Simulation summary

[TASK] H_i near the SiO2/4H-SiC(11-20) interface, d = 6.8 Å into 4H-SiC (interface 1), q = +1: 1 C + 1 Si bonded, q = -1: 4 Si bonded (remark: one site in one model; a metastable level in HSE06; the same calculation in HSE06 missed its lab check): +1/0 trap level above the valence band edge of 4H-SiC = 2.24 eV